Relaxed structures from a DFT study of Pt at the coincidence interface of Mo(110) with β-Si3N4(0001)

They can include metastable forms and reference structures, such as a clean host or a free molecule. Learned potentials proposed many of the starting structures, and made any amorphous part.

A slab (Mo90N64PtSi48), relaxed in r2SCAN with the first 43 atoms held:
203
Lattice="0 7.7175 0 -13.6428 0 0 0 0 36.51" pbc="T T F"
N -2.222 1.028 15.489
N -11.529 1.501 15.456
N -6.637 1.457 15.515
Si -1.19 2.458 15.539
N -9.056 4.964 15.523
N -4.761 5.199 15.489
N -13.46 5.405 15.544
Si -8.401 1.648 15.637
Si -4.013 3.615 15.604
N -2.261 3.849 15.639
Si -1.586 5.47 15.646
Si -10.848 7.625 15.613
Si -7.99 6.339 15.655
N -9.079 0.025 15.752
Si -12.052 2.371 16.849
Si -2.784 0.249 16.934
Si -5.623 1.343 16.92
N -0.108 2.521 16.851
Si -5.175 6.053 16.932
N -4.514 7.683 16.855
N -8.998 2.539 17.006
N -4.45 2.666 16.996
N -11.335 4.028 17.02
Si -9.538 4.213 17.011
Si -12.49 5.491 16.966
N -6.906 6.341 17.044
N -11.491 6.929 17.059
N -2.11 6.243 17.164
Mo -10.009 7.399 18.808
Mo -0.08 2.378 18.908
Mo -10.734 2.497 18.911
Mo -8.019 2.453 18.875
Mo -2.741 2.455 18.899
Mo -0.84 5.131 18.929
Mo -3.559 5.167 18.913
Mo -12.633 7.645 18.93
Mo -7.268 7.608 18.887
Mo -5.392 2.706 18.978
Mo -6.336 5.132 18.998
Mo -1.684 7.586 19.049
Mo -4.545 7.692 19.109
Mo -11.815 4.852 19.179
Mo -9.018 5.067 19.243
Pt -2.133 1.932 6.111
N -2.39 4.289 6.588
N -9.098 0.041 6.715
N -2.02 0.019 6.697
N -11.553 1.456 6.911
N -6.635 1.461 6.899
N -9.129 4.949 6.907
N -4.968 5.268 6.87
Si -1.612 6.031 6.986
Si -8.215 1.492 7.149
Si -0.882 3.517 7.117
Si -4.019 3.979 7.067
N -0.077 5.111 7.083
Si -10.792 0.068 7.151
Si -8.271 6.278 7.157
N -4.593 0.043 8.248
Si -5.608 1.472 8.236
Si -5.332 6.139 8.242
Si -2.843 0.098 8.282
Si -12.062 2.29 8.282
N -4.473 2.852 8.309
N -11.379 3.909 8.264
Si -9.624 4.095 8.265
Si -12.465 5.268 8.338
N -11.39 6.697 8.341
N -8.924 2.456 8.367
N -0.151 2.631 8.41
N -7.099 6.395 8.387
N -2.231 6.221 8.567
N -2.26 0.999 9.705
N -9.122 0.029 9.766
N -11.641 1.43 9.778
N -6.591 1.511 9.767
Si -8.354 1.648 9.83
Si -1.23 2.413 9.762
Si -4.052 3.699 9.789
N -2.27 3.826 9.759
N -9.113 4.891 9.791
N -4.859 5.272 9.76
N -13.418 5.363 9.829
Si -8.074 6.311 9.846
Si -10.892 7.565 9.832
Si -1.553 5.426 9.883
N -4.562 0.012 11.193
Si -2.799 0.184 11.182
Si -5.604 1.437 11.199
Si -12.126 2.285 11.203
N -0.247 2.411 11.213
N -4.535 2.839 11.224
N -11.397 3.89 11.229
Si -9.635 4.075 11.233
Si -5.295 6.124 11.203
N -8.87 2.482 11.259
Si -12.434 5.312 11.257
N -7.067 6.315 11.262
N -2.056 6.303 11.296
N -11.367 6.72 11.268
N -2.283 1.023 12.631
N -11.605 1.447 12.641
Si -1.234 2.441 12.65
N -4.813 5.258 12.647
N -9.088 0.033 12.726
N -6.599 1.469 12.651
Si -8.361 1.641 12.707
Si -4.034 3.673 12.677
N -2.273 3.862 12.688
N -9.106 4.915 12.675
N -13.426 5.348 12.701
Si -1.558 5.47 12.734
Si -8.045 6.325 12.72
Si -10.846 7.576 12.707
N -4.564 0.001 14.108
Si -2.804 0.19 14.076
Si -5.608 1.427 14.087
Si -12.103 2.324 14.053
N -8.862 2.485 14.148
N -0.223 2.45 14.068
N -4.523 2.812 14.116
N -11.381 3.933 14.144
Si -9.605 4.089 14.126
Si -12.425 5.353 14.127
Si -5.283 6.104 14.092
N -7.043 6.315 14.153
N -2.076 6.305 14.171
N -11.357 6.757 14.162
Mo -11.74 1.158 21.086
Mo -9.003 1.203 21.11
Mo -1.757 3.777 21.105
Mo -13.567 6.319 21.148
Mo -6.293 1.242 21.184
Mo -3.561 1.246 21.162
Mo -0.846 1.194 21.208
Mo -12.667 3.711 21.194
Mo -7.188 3.771 21.232
Mo -4.473 3.815 21.184
Mo -10.84 6.348 21.19
Mo -2.66 6.34 21.179
Mo -8.092 6.415 21.231
Mo -5.402 6.362 21.187
Mo -9.902 3.727 21.253
Mo -13.571 2.467 23.394
Mo -10.837 2.471 23.405
Mo -8.104 2.482 23.422
Mo -5.37 2.495 23.408
Mo -2.654 2.5 23.402
Mo -11.756 5.057 23.41
Mo -9.027 5.066 23.431
Mo -6.297 5.061 23.42
Mo -3.562 5.069 23.401
Mo -0.833 5.053 23.394
Mo -12.652 7.621 23.407
Mo -9.941 7.639 23.399
Mo -7.203 7.645 23.4
Mo -4.47 7.642 23.414
Mo -1.745 7.634 23.392
Mo -11.751 1.199 25.629
Mo -9.02 1.204 25.643
Mo -6.29 1.209 25.641
Mo -3.558 1.207 25.63
Mo -0.832 1.204 25.625
Mo -12.657 3.773 25.632
Mo -9.931 3.773 25.635
Mo -7.198 3.778 25.644
Mo -4.469 3.781 25.642
Mo -1.741 3.775 25.627
Mo -13.57 6.347 25.63
Mo -10.84 6.349 25.643
Mo -2.65 6.349 25.633
Mo -8.112 6.354 25.646
Mo -5.379 6.358 25.639
Mo -13.567 2.489 27.871
Mo -10.84 2.493 27.88
Mo -8.112 2.492 27.88
Mo -5.377 2.49 27.879
Mo -2.649 2.489 27.873
Mo -11.75 5.062 27.874
Mo -9.019 5.067 27.883
Mo -6.29 5.063 27.881
Mo -3.56 5.063 27.875
Mo -0.832 5.063 27.875
Mo -12.659 7.637 27.876
Mo -9.933 7.636 27.878
Mo -7.2 7.638 27.882
Mo -4.471 7.634 27.878
Mo -1.744 7.635 27.875
Mo -11.752 1.206 30.004
Mo -9.021 1.208 30.006
Mo -6.289 1.204 30.004
Mo -3.557 1.207 30.006
Mo -0.833 1.207 30.004
Mo -12.656 3.779 30.005
Mo -9.933 3.777 30.005
Mo -7.198 3.779 30.005
Mo -4.466 3.779 30.003
Mo -1.738 3.779 30
Mo -13.568 6.35 30.003
Mo -8.112 6.349 30.005
Mo -10.839 6.353 30.007
Mo -5.379 6.351 30.004
Mo -2.65 6.353 30.002

A slab (Mo90N64PtSi48), relaxed in r2SCAN with the first 43 atoms held:
203
Lattice="0 7.7175 0 -13.6428 0 0 0 0 36.51" pbc="T T F"
N -2.222 1.028 15.489
N -11.529 1.501 15.456
N -6.637 1.457 15.515
Si -1.19 2.458 15.539
N -9.056 4.964 15.523
N -4.761 5.199 15.489
N -13.46 5.405 15.544
Si -8.401 1.648 15.637
Si -4.013 3.615 15.604
N -2.261 3.849 15.639
Si -1.586 5.47 15.646
Si -10.848 7.625 15.613
Si -7.99 6.339 15.655
N -9.079 0.025 15.752
Si -12.052 2.371 16.849
Si -2.784 0.249 16.934
Si -5.623 1.343 16.92
N -0.108 2.521 16.851
Si -5.175 6.053 16.932
N -4.514 7.683 16.855
N -8.998 2.539 17.006
N -4.45 2.666 16.996
N -11.335 4.028 17.02
Si -9.538 4.213 17.011
Si -12.49 5.491 16.966
N -6.906 6.341 17.044
N -11.491 6.929 17.059
N -2.11 6.243 17.164
Mo -10.009 7.399 18.808
Mo -0.08 2.378 18.908
Mo -10.734 2.497 18.911
Mo -8.019 2.453 18.875
Mo -2.741 2.455 18.899
Mo -0.84 5.131 18.929
Mo -3.559 5.167 18.913
Mo -12.633 7.645 18.93
Mo -7.268 7.608 18.887
Mo -5.392 2.706 18.978
Mo -6.336 5.132 18.998
Mo -1.684 7.586 19.049
Mo -4.545 7.692 19.109
Mo -11.815 4.852 19.179
Mo -9.018 5.067 19.243
N -2.424 3.591 6.507
N -9.245 0.008 6.702
N -1.926 0.231 6.666
Pt -13.455 0.636 6.658
N -6.735 1.37 6.935
N -11.591 1.509 6.94
N -9.167 4.918 6.908
N -4.834 5.203 6.88
Si -11.026 7.663 6.995
Si -3.945 3.869 7.066
N -0.063 5.12 7.147
Si -8.351 6.28 7.145
Si -8.321 1.428 7.151
Si -1.082 6.544 7.188
Si -1.035 3.71 7.298
N -4.583 0.015 8.189
Si -2.837 0.136 8.224
Si -5.646 1.427 8.227
Si -5.308 6.098 8.19
N -4.526 2.796 8.322
N -11.379 3.908 8.324
Si -9.618 4.077 8.281
N -7.108 6.352 8.335
Si -12.076 2.332 8.352
N -8.984 2.422 8.377
N -0.212 2.636 8.364
Si -12.438 5.261 8.404
N -11.389 6.676 8.382
N -2.093 6.297 8.54
N -2.292 1.022 9.702
N -2.286 3.849 9.714
N -4.855 5.274 9.744
N -9.11 0.009 9.765
N -11.654 1.422 9.79
N -6.604 1.477 9.771
Si -8.361 1.624 9.829
Si -1.264 2.414 9.77
Si -4.095 3.682 9.763
N -9.099 4.871 9.795
Si -8.057 6.292 9.823
Si -10.875 7.553 9.822
N -13.418 5.332 9.867
Si -1.552 5.448 9.89
N -4.568 0.012 11.182
Si -2.812 0.193 11.173
Si -5.611 1.433 11.195
Si -12.128 2.28 11.219
N -0.255 2.418 11.204
N -4.545 2.841 11.22
N -11.393 3.882 11.248
Si -9.626 4.064 11.238
Si -5.295 6.121 11.188
N -8.872 2.467 11.26
Si -12.425 5.308 11.284
N -7.063 6.303 11.251
N -2.062 6.312 11.299
N -11.361 6.718 11.271
N -2.287 1.026 12.628
N -11.611 1.44 12.648
Si -1.24 2.443 12.649
N -4.812 5.261 12.64
N -9.085 0.027 12.728
N -6.599 1.467 12.653
Si -8.359 1.635 12.708
Si -4.04 3.675 12.67
N -2.276 3.865 12.674
N -9.1 4.908 12.675
N -13.428 5.35 12.714
Si -1.561 5.474 12.735
Si -8.041 6.32 12.711
Si -10.842 7.571 12.709
N -4.564 0.002 14.107
Si -2.805 0.191 14.074
Si -5.608 1.428 14.086
Si -12.104 2.325 14.056
N -8.863 2.482 14.148
N -0.226 2.452 14.066
N -4.523 2.814 14.113
N -11.381 3.932 14.148
Si -9.603 4.087 14.127
Si -12.423 5.352 14.135
Si -5.283 6.103 14.088
N -7.042 6.313 14.15
N -2.078 6.306 14.173
N -11.355 6.754 14.165
Mo -11.74 1.159 21.086
Mo -9.003 1.204 21.11
Mo -1.757 3.778 21.105
Mo -13.566 6.32 21.148
Mo -6.292 1.243 21.184
Mo -3.56 1.247 21.162
Mo -0.846 1.195 21.208
Mo -12.667 3.712 21.194
Mo -7.188 3.772 21.232
Mo -4.472 3.815 21.184
Mo -10.839 6.349 21.19
Mo -2.66 6.34 21.179
Mo -8.092 6.415 21.231
Mo -5.402 6.363 21.187
Mo -9.901 3.727 21.253
Mo -13.57 2.468 23.394
Mo -10.836 2.472 23.404
Mo -8.103 2.483 23.422
Mo -5.369 2.496 23.408
Mo -2.652 2.502 23.402
Mo -11.755 5.058 23.41
Mo -9.025 5.067 23.431
Mo -6.295 5.062 23.419
Mo -3.561 5.07 23.401
Mo -0.832 5.054 23.394
Mo -12.651 7.622 23.407
Mo -9.94 7.64 23.399
Mo -7.202 7.646 23.4
Mo -4.469 7.643 23.413
Mo -1.744 7.636 23.392
Mo -11.749 1.201 25.629
Mo -9.018 1.205 25.643
Mo -6.288 1.211 25.641
Mo -3.556 1.209 25.63
Mo -0.831 1.206 25.625
Mo -12.656 3.775 25.632
Mo -9.929 3.775 25.634
Mo -7.197 3.78 25.643
Mo -4.468 3.783 25.641
Mo -1.739 3.777 25.627
Mo -13.568 6.349 25.63
Mo -10.838 6.351 25.643
Mo -8.11 6.355 25.645
Mo -5.377 6.359 25.639
Mo -2.648 6.351 25.633
Mo -13.565 2.492 27.871
Mo -10.838 2.495 27.879
Mo -8.11 2.494 27.88
Mo -5.375 2.492 27.879
Mo -2.647 2.492 27.873
Mo -11.748 5.064 27.874
Mo -9.017 5.069 27.883
Mo -6.287 5.065 27.881
Mo -3.558 5.065 27.875
Mo -0.83 5.065 27.875
Mo -12.657 7.639 27.875
Mo -9.931 7.638 27.878
Mo -7.198 7.641 27.881
Mo -4.469 7.637 27.878
Mo -1.742 7.637 27.875
Mo -11.75 1.209 30.004
Mo -9.019 1.21 30.006
Mo -6.287 1.207 30.004
Mo -3.555 1.209 30.005
Mo -0.83 1.209 30.004
Mo -12.654 3.781 30.005
Mo -9.93 3.78 30.005
Mo -7.195 3.782 30.005
Mo -4.463 3.781 30.003
Mo -1.736 3.781 30
Mo -13.566 6.352 30.003
Mo -10.837 6.355 30.007
Mo -8.11 6.351 30.005
Mo -5.377 6.354 30.004
Mo -2.648 6.355 30.002

A slab (Mo90N64PtSi48), relaxed in r2SCAN with the first 43 atoms held:
203
Lattice="0 7.7175 0 -13.6428 0 0 0 0 36.51" pbc="T T F"
N -2.222 1.028 15.489
N -11.529 1.501 15.456
N -6.637 1.457 15.515
Si -1.19 2.458 15.539
N -9.056 4.964 15.523
N -4.761 5.199 15.489
N -13.46 5.405 15.544
Si -8.401 1.648 15.637
Si -4.013 3.615 15.604
N -2.261 3.849 15.639
Si -1.586 5.47 15.646
Si -10.848 7.625 15.613
Si -7.99 6.339 15.655
N -9.079 0.025 15.752
Si -12.052 2.371 16.849
Si -2.784 0.249 16.934
Si -5.623 1.343 16.92
N -0.108 2.521 16.851
Si -5.175 6.053 16.932
N -4.514 7.683 16.855
N -8.998 2.539 17.006
N -4.45 2.666 16.996
N -11.335 4.028 17.02
Si -9.538 4.213 17.011
Si -12.49 5.491 16.966
N -6.906 6.341 17.044
N -11.491 6.929 17.059
N -2.11 6.243 17.164
Mo -10.009 7.399 18.808
Mo -0.08 2.378 18.908
Mo -10.734 2.497 18.911
Mo -8.019 2.453 18.875
Mo -2.741 2.455 18.899
Mo -0.84 5.131 18.929
Mo -3.559 5.167 18.913
Mo -12.633 7.645 18.93
Mo -7.268 7.608 18.887
Mo -5.392 2.706 18.978
Mo -6.336 5.132 18.998
Mo -1.684 7.586 19.049
Mo -4.545 7.692 19.109
Mo -11.815 4.852 19.179
Mo -9.018 5.067 19.243
N -2.411 3.795 6.497
N -9.098 0.029 6.713
N -1.874 0.23 6.808
N -11.558 1.438 6.895
N -6.641 1.446 6.903
N -9.151 4.947 6.908
N -4.888 5.223 6.893
Si -10.787 0.059 7.145
Si -8.218 1.484 7.145
Si -3.954 3.922 7.079
N -0.086 5.214 7.13
Si -8.27 6.264 7.15
Si -1.349 6.432 7.174
Si -0.993 3.718 7.252
N -4.593 0.026 8.236
Si -5.61 1.453 8.237
Si -12.1 2.283 8.24
Si -5.301 6.112 8.23
Si -2.848 0.131 8.269
N -0.218 2.625 8.312
N -4.471 2.808 8.322
N -11.401 3.899 8.256
Si -9.632 4.082 8.263
N -11.387 6.699 8.35
N -8.933 2.447 8.364
Si -12.441 5.278 8.379
N -7.088 6.367 8.372
N -2.233 6.223 8.601
N -2.277 1.004 9.722
Si -1.247 2.401 9.744
N -2.271 3.824 9.748
N -9.125 0.025 9.761
N -11.676 1.431 9.753
N -6.597 1.494 9.769
Si -8.353 1.641 9.827
Si -4.068 3.679 9.781
N -9.122 4.884 9.785
N -4.857 5.258 9.765
N -13.419 5.354 9.848
Si -8.071 6.301 9.833
Si -10.896 7.575 9.832
Si -1.565 5.426 9.913
N -4.567 0.005 11.195
Si -2.807 0.184 11.187
Si -5.607 1.429 11.199
Si -12.132 2.286 11.191
N -0.251 2.418 11.191
N -4.537 2.831 11.228
N -11.397 3.889 11.229
Si -9.633 4.071 11.231
Si -5.298 6.115 11.199
N -8.873 2.477 11.257
Si -12.432 5.311 11.273
N -7.071 6.307 11.256
N -2.06 6.304 11.318
N -11.371 6.725 11.268
N -2.283 1.023 12.634
N -11.609 1.448 12.632
Si -1.236 2.44 12.641
N -4.817 5.254 12.648
N -9.09 0.032 12.725
N -6.601 1.466 12.653
Si -8.361 1.639 12.706
Si -4.037 3.67 12.676
N -2.274 3.861 12.685
N -9.107 4.912 12.673
N -13.427 5.346 12.71
Si -1.56 5.468 12.746
Si -8.046 6.323 12.715
Si -10.847 7.578 12.707
Si -12.103 2.324 14.05
N -4.564 0 14.108
Si -2.805 0.191 14.077
Si -5.608 1.426 14.087
N -0.224 2.45 14.062
N -8.862 2.483 14.148
N -4.523 2.81 14.117
N -11.38 3.932 14.144
Si -9.604 4.088 14.126
Si -12.423 5.352 14.132
Si -5.284 6.102 14.091
N -7.044 6.315 14.151
N -2.078 6.306 14.178
N -11.358 6.758 14.162
Mo -11.741 1.158 21.084
Mo -9.005 1.202 21.112
Mo -1.758 3.776 21.103
Mo -13.568 6.318 21.148
Mo -6.294 1.242 21.185
Mo -3.563 1.245 21.162
Mo -0.847 1.194 21.208
Mo -12.669 3.711 21.194
Mo -7.19 3.77 21.233
Mo -4.474 3.814 21.185
Mo -10.841 6.347 21.191
Mo -2.661 6.339 21.179
Mo -8.093 6.415 21.23
Mo -5.404 6.36 21.186
Mo -9.901 3.726 21.252
Mo -13.573 2.466 23.395
Mo -10.84 2.47 23.406
Mo -8.104 2.482 23.422
Mo -5.374 2.492 23.408
Mo -2.655 2.498 23.404
Mo -0.835 5.05 23.396
Mo -11.757 5.057 23.408
Mo -9.029 5.066 23.432
Mo -6.299 5.06 23.421
Mo -3.565 5.064 23.4
Mo -12.655 7.621 23.408
Mo -9.942 7.641 23.398
Mo -7.205 7.643 23.401
Mo -4.472 7.639 23.415
Mo -1.748 7.632 23.39
Mo -11.757 1.202 25.633
Mo -9.024 1.204 25.643
Mo -6.294 1.206 25.644
Mo -3.565 1.204 25.626
Mo -0.837 1.2 25.624
Mo -12.66 3.772 25.631
Mo -9.93 3.771 25.63
Mo -7.201 3.775 25.646
Mo -4.471 3.775 25.642
Mo -1.741 3.768 25.631
Mo -13.573 6.345 25.62
Mo -10.846 6.349 25.644
Mo -2.65 6.345 25.634
Mo -8.115 6.353 25.645
Mo -5.383 6.353 25.639
Mo -11.739 5.087 27.838
Mo -1.762 7.605 27.838
Mo -13.571 2.487 27.894
Mo -10.851 2.499 27.886
Mo -8.118 2.495 27.881
Mo -5.38 2.481 27.88
Mo -2.647 2.477 27.88
Mo -3.558 5.04 27.873
Mo -9.022 5.073 27.879
Mo -6.29 5.059 27.885
Mo -0.831 5.052 27.877
Mo -12.669 7.642 27.877
Mo -7.208 7.637 27.886
Mo -4.476 7.623 27.874
Mo -9.943 7.654 27.877
Mo -0.901 1.124 30.034
Mo -9.045 1.222 30.011
Mo -6.301 1.204 30.005
Mo -3.568 1.186 30.001
Mo -9.931 3.791 30.001
Mo -7.195 3.773 30.005
Mo -4.451 3.759 30.008
Mo -12.596 3.854 30.035
Mo -13.573 6.348 29.999
Mo -5.38 6.342 30.003
Mo -2.652 6.315 29.991
Mo -10.847 6.384 29.996
Mo -8.12 6.353 30.003
Mo -11.759 1.213 30.065
Mo -1.74 3.767 30.059
Pt -13.577 2.493 31.914

A slab (Mo90N64PtSi48), relaxed in r2SCAN with the first 43 atoms held:
203
Lattice="0 7.7175 0 -13.6428 0 0 0 0 36.51" pbc="T T F"
N -2.222 1.028 15.489
N -11.529 1.501 15.456
N -6.637 1.457 15.515
Si -1.19 2.458 15.539
N -9.056 4.964 15.523
N -4.761 5.199 15.489
N -13.46 5.405 15.544
Si -8.401 1.648 15.637
Si -4.013 3.615 15.604
N -2.261 3.849 15.639
Si -1.586 5.47 15.646
Si -10.848 7.625 15.613
Si -7.99 6.339 15.655
N -9.079 0.025 15.752
Si -12.052 2.371 16.849
Si -2.784 0.249 16.934
Si -5.623 1.343 16.92
N -0.108 2.521 16.851
Si -5.175 6.053 16.932
N -4.514 7.683 16.855
N -8.998 2.539 17.006
N -4.45 2.666 16.996
N -11.335 4.028 17.02
Si -9.538 4.213 17.011
Si -12.49 5.491 16.966
N -6.906 6.341 17.044
N -11.491 6.929 17.059
N -2.11 6.243 17.164
Mo -10.009 7.399 18.808
Mo -0.08 2.378 18.908
Mo -10.734 2.497 18.911
Mo -8.019 2.453 18.875
Mo -2.741 2.455 18.899
Mo -0.84 5.131 18.929
Mo -3.559 5.167 18.913
Mo -12.633 7.645 18.93
Mo -7.268 7.608 18.887
Mo -5.392 2.706 18.978
Mo -6.336 5.132 18.998
Mo -1.684 7.586 19.049
Mo -4.545 7.692 19.109
Mo -11.815 4.852 19.179
Mo -9.018 5.067 19.243
N -2.156 7.461 6.462
N -2.393 4.321 6.608
N -9.085 0.038 6.711
Pt -1.077 1.301 6.856
N -11.524 1.444 6.905
N -6.635 1.49 6.891
Si -0.878 3.536 6.944
N -9.134 4.956 6.918
N -4.988 5.334 6.866
Si -1.658 5.918 7.008
Si -10.775 0.048 7.149
Si -8.214 1.499 7.144
Si -4.01 4.083 7.097
N -0.066 5.1 7.065
Si -8.26 6.278 7.159
N -4.58 0.083 8.24
Si -2.819 0.124 8.23
Si -5.597 1.506 8.218
Si -12.045 2.277 8.268
N -0.197 2.558 8.337
N -4.44 2.882 8.268
N -11.392 3.899 8.265
Si -9.63 4.094 8.271
Si -12.479 5.26 8.325
Si -5.332 6.188 8.251
N -11.393 6.688 8.339
N -8.931 2.456 8.365
N -7.1 6.413 8.396
N -2.187 6.273 8.597
N -2.295 1.018 9.736
N -9.127 0.032 9.765
N -11.651 1.425 9.771
N -6.586 1.531 9.754
Si -8.352 1.651 9.825
Si -1.269 2.417 9.77
Si -4.047 3.713 9.781
N -2.273 3.848 9.769
N -9.118 4.892 9.793
N -13.415 5.333 9.827
N -4.857 5.288 9.755
Si -8.08 6.315 9.849
Si -10.897 7.56 9.83
Si -1.549 5.445 9.899
N -4.572 0.016 11.199
Si -2.808 0.189 11.189
Si -5.605 1.445 11.191
Si -12.129 2.283 11.199
N -0.25 2.427 11.2
N -4.54 2.85 11.213
N -11.393 3.884 11.23
Si -9.633 4.073 11.235
Si -5.299 6.129 11.205
N -8.869 2.481 11.257
Si -12.432 5.303 11.256
N -7.071 6.317 11.263
N -2.051 6.313 11.313
N -11.372 6.717 11.266
N -2.286 1.029 12.639
N -11.611 1.444 12.637
N -6.6 1.473 12.647
Si -1.236 2.445 12.648
N -4.815 5.26 12.646
N -9.091 0.033 12.725
Si -8.361 1.64 12.706
Si -4.035 3.675 12.673
N -2.274 3.865 12.692
N -9.106 4.914 12.676
N -13.425 5.344 12.701
Si -1.557 5.473 12.741
Si -8.047 6.326 12.721
Si -10.849 7.574 12.705
N -4.565 0.002 14.11
Si -2.804 0.192 14.078
Si -5.609 1.428 14.085
Si -12.103 2.323 14.052
N -8.863 2.484 14.148
N -0.223 2.451 14.066
N -4.525 2.814 14.113
N -11.38 3.931 14.144
Si -9.605 4.088 14.127
Si -12.425 5.351 14.128
Si -5.283 6.105 14.092
N -7.043 6.316 14.153
N -2.076 6.307 14.176
N -11.358 6.756 14.162
Mo -11.741 1.158 21.085
Mo -9.004 1.202 21.11
Mo -1.758 3.776 21.105
Mo -13.568 6.318 21.148
Mo -6.294 1.241 21.183
Mo -3.562 1.245 21.162
Mo -0.847 1.193 21.208
Mo -12.668 3.71 21.193
Mo -7.189 3.77 21.232
Mo -4.474 3.813 21.184
Mo -10.84 6.347 21.191
Mo -2.661 6.339 21.179
Mo -8.093 6.414 21.231
Mo -5.403 6.361 21.187
Mo -9.902 3.726 21.252
Mo -13.572 2.465 23.394
Mo -10.839 2.469 23.404
Mo -8.106 2.48 23.422
Mo -5.372 2.493 23.407
Mo -2.655 2.499 23.402
Mo -11.758 5.055 23.41
Mo -9.028 5.064 23.431
Mo -6.298 5.059 23.419
Mo -3.564 5.067 23.401
Mo -0.835 5.051 23.394
Mo -12.654 7.619 23.407
Mo -9.942 7.637 23.399
Mo -7.204 7.643 23.4
Mo -4.472 7.64 23.413
Mo -1.747 7.632 23.392
Mo -11.753 1.196 25.629
Mo -9.022 1.2 25.642
Mo -6.293 1.206 25.641
Mo -3.561 1.203 25.63
Mo -0.835 1.201 25.624
Mo -12.66 3.769 25.632
Mo -9.934 3.77 25.634
Mo -7.201 3.775 25.643
Mo -4.472 3.778 25.641
Mo -1.744 3.772 25.627
Mo -13.573 6.344 25.63
Mo -10.842 6.346 25.643
Mo -2.652 6.346 25.633
Mo -8.115 6.35 25.645
Mo -5.382 6.354 25.639
Mo -13.57 2.485 27.871
Mo -10.843 2.489 27.879
Mo -8.115 2.488 27.88
Mo -5.38 2.486 27.879
Mo -2.652 2.486 27.873
Mo -11.753 5.058 27.874
Mo -9.022 5.063 27.883
Mo -6.293 5.059 27.88
Mo -3.563 5.059 27.875
Mo -0.835 5.059 27.875
Mo -12.662 7.633 27.875
Mo -9.936 7.632 27.878
Mo -7.203 7.634 27.881
Mo -4.474 7.63 27.877
Mo -1.747 7.631 27.874
Mo -11.756 1.202 30.004
Mo -9.025 1.203 30.006
Mo -6.293 1.199 30.003
Mo -3.561 1.202 30.005
Mo -0.836 1.202 30.004
Mo -12.66 3.774 30.005
Mo -9.936 3.772 30.005
Mo -7.201 3.775 30.004
Mo -4.469 3.774 30.003
Mo -1.742 3.774 30
Mo -13.572 6.345 30.002
Mo -10.843 6.348 30.007
Mo -8.116 6.344 30.005
Mo -5.383 6.347 30.004
Mo -2.654 6.348 30.002
